Calculated properties

[r²SCAN+rVV10] orthorhombic K2Pd3S4 [Fddd]: density = 4.27 g/cc, formation energy with respect to competing phases = -14 meV/atom, atomisation energy per atom = 3.88 eV per atom
[an optimally tuned hybrid (PBE-based)] rhombohedral Ba2O6SrTe [R-3]: tuned short-range Fock exchange fraction α = 25.2 %, quadratic spread of the Wannier function used to tune the functional = 1.76 Å²
[r²SCAN+U+rVV10] Na3GdMn2O6 [P-1]: density = 4.99 g/cc, formation energy with respect to competing phases = 67 meV/atom
[GGA-PBE] Al2O3 [Pbcn]: net magnetization = 0.00 μB/atom
[DD-r²SCANH with spin-orbit coupling] CsTlSnBr6 [F-43m]: theoretical VBM–CBM gap = 3.36 eV
[r²SCAN] monoclinic Cu2Na3O6Os [C2/m]: largest site-resolved magnetic moment = 1.31 μB, magnetisation μ0M = 0.00 T, energy by which FM order is favored over the best competing order = -59.3 meV per magnetic atom
[PBEsol, Reuss's bound at 300 K] cubic As4HgLi4Mg3 [P-43m]: bulk modulus in the Reuss approximation at 300 K calculated with the PBEsol functional = 46 GPa
[r²SCAN] tetragonal CaNi4P2 [P42/mnm]: enthalpy of formation = -0.72 eV per atom